Computed values

According to DFT-PBEsol, TaW4N5 (space group R-3m) (at 8 GPa) has an atomic volume of 9.9 Å³ per atom.

According to DFT-PBEsol, ordered W0.5Mo0.5Se0.5TeS0.5 (space group P3m1) (under biaxial strain of +0.5% in the (0001) plane) has a harmonic mean of the directional hole effective masses of 0.914 m0.

At the PET-OMat-S (machine-learned potential) level, ZrSiGe2 (space group P3m1) shows an elastic modulus C44 of 44.62 GPa and a Poisson's ratio (Voigt–Reuss–Hill average) of 0.390.

At the DFT-PBEsol level, Ba2TiTaO6 (space group P4/mmm) (under biaxial strain of -2% in the (001) plane) shows a density of states N(E) averaged over approximately E_F ± 0.2 eV of 0.206 states/eV per atom, an E_strained − E_unstrained of 14.40 meV atom⁻¹ and a mean in-plane stress σ_∥ (positive = tensile) of -8.805 GPa.

According to DFT-PBEsol, Cr3SnO8 (space group C2/m) has an atomic volume of 10.0 Å³ per atom.

According to rev-vdW-DF2, MoVS4 (space group P-6m2) has a ΔH_f of -1.04 eV/atom.

At the DFT-PBEsol level, ordered Sn0.25Si0.75 (space group P-4m2) shows a lowest optical phonon frequency at Γ (imaginary shown as negative) of 91.73 1/cm.

According to DFT-PBEsol, ordered Si0.5Ge2.5N4 (space group Pm) (under biaxial strain of -3% in the (001) plane) has a computed VBM–CBM gap of 2.68 eV.